Simulation summary

TASK gives rhombohedral Ga$_{3}$BiTe$_{6}$ (space group R3m, #160) (on the lattice of BiSb3Te6) an electronic DOS in a window of about ±0.2 eV centered on the Fermi energy of 0.231 states/eV per atom. r2SCAN+SOC predicts that tetragonal Ag$_{4}$HfSc (space group P4/mmm, #123) has an electronic DOS in a window of about ±0.2 eV centered on the Fermi energy of 0.420 states/eV per atom. DFT (PBEsol) gives chalcopyrite-type CuPN$_{2}$ (+0.75% uniaxial strain along [110]) a V/N of 9 A^3/atom. vdW-DF3-opt1 gives cubic WPbO$_{3}$ (space group Pm$\bar{3}$m, #221) an electronic DOS in a window of about ±0.2 eV centered on the Fermi energy of 0.414 states/eV per atom, an isotropic shear modulus μ (Hill approximation) of 41.51 GPa, a modulus of elasticity (Hill average) of 117.0 GPa, an elastic constant C$_{11}$ of 349.5 GPa, an elastic constant C$_{12}$ of 149.8 GPa and an elastic constant C$_{44}$ of 20.88 GPa.